DFT results

Mo2S2SeTe in P3m1, Br substituting for Se, 1 in 4
functional: PBE+D3(BJ)
substitutional energy: 1.10 eV

Ga2SeS in R3m, Cl substituting for S (site 1 of 2), 1 in 8
functional: DFT (LDA)
remark: doubtful: it includes the strain energy of another functional's geometry
substitutional energy: 0.86 eV

TaNbCo4 in F-43m, Al substituting for Co, 1 in 16
functional: DFT-PBE
substitutional energy: -0.81 eV

Ta7Nb in Im-3m, Sc substituting for Ta (next to 8 Ta), 1 in 28
functional: PET-OMat-S (machine-learned potential)
substitutional energy: 0.91 eV

MoSnSi in No. 153, Al_{Sn} center, 1-in-9 replacement
functional: DFT-r2SCAN
substitutional energy: -1.58 eV

Sn2SiGe3 in P3m1, In substituting for Sn (site 2 of 2), 1 in 8
functional: DFT-PBE
substitutional energy: 0.27 eV

GeSb2Se2Te2 in R-3m, Bi substituting for Se, 1 in 8
functional: PET-MAD-S 1.6 (machine-learned potential)
remark: doubtful: it relaxed to a cell whose proportions differ from the given one's by over 8%
substitutional energy: 0.17 eV

MgCuP in No. 62, Ni_{Cu} center, 1-in-8 replacement
functional: PET-OMat-S (machine-learned potential)
substitutional energy: -0.36 eV

Hf₂Sn₂S₇Te in No. 8, Sc_{Hf} center, 1-in-4 replacement
functional: DFT-PBEsol
substitutional energy: 0.16 eV

BeGeAs₂ in No. 160, Ga_{Be} center, 1-in-7 replacement
functional: RPBE+D3
remark: doubtful: it includes the strain energy of another functional's geometry
substitutional energy: -0.16 eV

NbMoS2Se2 in P3m1, W substituting for Mo, 1 in 4
functional: PET-OMAD-S (machine-learned potential)
remark: doubtful: it includes the strain energy of another functional's geometry
substitutional energy: 0.26 eV

Al₃S₄ in No. 141, Pb_{Al} center (6-fold site), 1-in-12 replacement
functional: DFT-PBEsol
substitutional energy: 1.68 eV